Calculated properties

formula & space group & case & method & remark & result \\
\hline
monoclinic Sb$_{6}$STe$_{8}$ & C2/m, no. 12 & 2D form, 1 layer thick & PBE+D3(BJ) & - & electron affinity 4.26 eV \\
Si2CN4 & Aea2 & (100) surface, 8.3 Å film & PBEsol & - & theoretical band gap 3.60 eV \\
BiGaO3 & R32 & - & r2SCAN+rVV10 & - & hole mass (harmonic mean over directions) 1.154 m_e \\
monoclinic Ge$_{3}$Si$_{3}$N$_{8}$ & Cc, no. 9 & - & PBE0@PBE & - & theoretical widest gap near the Fermi level 5.442 eV; theoretical gap between filled and empty levels 5.442 eV \\
BiNbTe4 & Pmn2_1 & (1 0 0) slab, 3.8 Å thick film & PBEsol & - & theoretical band gap 1.48 eV \\
orthorhombic NbWSi$_{4}$ & Cmmm, no. 65 & neutral Nb$_{W}$ center, 36-atom host supercell & PBEsol & - & density of states within about 0.4 eV of the Fermi level 0.272 states/eV per atom \\
ZnGeN2 & P21/c & - & PBEsol & - & shortest distance between two atoms 1.851 Å \\
tetragonal Sr$_{2}$HfTiO$_{6}$ & P4/mmm, no. 123 & - & SevenNet-l3i5 (machine-learned potential) & - & volume 13.2 Å³ per atom \\
(11$\bar{2}$0)-oriented trigonal GaAlNP surface & P3m1, no. 156 & 6.9-Å-thick slab & MS2 & doubtful: it includes the strain energy of another functional's geometry & surface energy 0.42 J/m² \\
monoclinic In$_{2}$AlBP$_{4}$ & Cm, no. 8 & - & r²SCAN & - & shear modulus (Hill average) 45.11 GPa; Young's modulus (Hill average) 114.7 GPa; Poisson's ratio (Hill average) 0.271; Vickers hardness (empirical estimate) 6.812 GPa; longitudinal speed of sound in a polycrystal 6.017 km/s; transverse speed of sound in a polycrystal 3.373 km/s \\
purple plague (Al$_{2}$Au) & - & (111) surface plane, 6.9-Å-thick slab & LDA & doubtful: it includes the strain energy of another functional's geometry & surface energy 1.24 J/m² \\
monoclinic In$_{2}$SeS & Cm, no. 8 & 2D form, 2L & optB88-vdW & doubtful & electron affinity 4.79 eV \\
Al$_{2}$SeS & - & neutral V$_{S}$ center in a sheet, 36-atom host supercell & PBE+D3 & - & ionization energy 5.58 eV \\
tetragonal ZnPb & P4/mmm, no. 123 & - & PBE & - & theoretical band gap 0.00 eV \\
monoclinic In$_{4}$Al$_{3}$GaP$_{6}$As$_{2}$ & Pm, no. 6 & - & GFN1-xTB (tight binding) & - & highest zone-centre vibration of the computed cell 385.9 cm⁻¹; energy of mixing from In2Ga2P3As and In2Al2P3As in the R3m structure -15.25 meV/atom \\
(001)-oriented cubic MnSe surface & Fm$\bar{3}$m, no. 225 & 13.1-Å-thick slab & PBE & not the ground state; doubtful: it includes the strain energy of another functional's geometry & surface energy 0.24 J/m² \\